Simulation summary

compound & space group & case & functional & remark & result & lab value \\
\hline
α-cristobalite-like CO₂ & - & - & DFT-PBEsol & - & mh* (harmonic average over directions) 1.401 mₑ & - \\
Sn2GeSiO8 & Cmm2 & -3.6% biaxial strain in the (010) plane, other dimensions held & DFT-PBEsol & - & mh* (harmonic average over directions) 1.422 mₑ; total energy per atom referenced to zero strain 59.18 meV per atom; ⟨σ∥⟩ (tension positive) -27.31 GPa & - \\
calcite-type FeBO3 & R-3c & - & PBEsol+U & not the ground state & mh* (harmonic average over directions) 1.645 mₑ; maximum atom-resolved spin moment 4.360 Bohr magnetons & ordered moment 4.7 μB (for Fe, 77 K) \\
ordered NaTa₀.₅Nb₀.₅O₃ & P4/m, tetragonal & - & RPBE & doubtful & mh* (harmonic average over directions) 1.711 mₑ & - \\
Cs₂AgBiCl₆ double perovskite & - & -1.2% equibiaxial strain in (111) & DFT-PBE & - & mh* (harmonic average over directions) 0.455 mₑ; total energy per atom referenced to zero strain 1.111 meV per atom; ⟨σ∥⟩ (tension positive) -0.395 GPa & - \\
GdAlO3 & R-3c & +3% uniaxial strain along [1-100], other dimensions held & DFT-PBE & doubtful: the cells may differ in a second way, such as a distortion that only some of them made, so their differences needn't come from the stated change & mh* (harmonic average over directions) 0.960 mₑ; total energy per atom referenced to zero strain 9.035 meV per atom; uniaxial stress σ (positive in tension) 9.463 GPa & - \\
Li₄SrSe₂I₂ & P4/mmm, tetragonal & uniaxially strained by -2% along [110] & RPBE & - & mh* (harmonic average over directions) 0.781 mₑ; total energy per atom referenced to zero strain 1.272 meV per atom; uniaxial stress σ (positive in tension) -0.763 GPa & - \\
MgZn₂Se₃ & Imm2, orthorhombic & - & DFT-PBEsol & - & mh* (harmonic average over directions) 0.300 mₑ; Hill shear modulus 22.27 GPa; E_Hill 59.27 GPa; isotropic Poisson ratio (VRH) 0.331; polycrystalline P-wave velocity 4.383 km/s & - \\